| Crystal | Space group | System | Theory | Near-Fermi-level density of states (DOS, window half-width ≈ 0.4 eV) [states/eV per atom] |
|---|---|---|---|---|
| Pt2GeSi | Pm | at 6 GPa | PBE | 0.247 |
| Cr3WMo2N6 | Cm | - | PBEsol | 0.647 |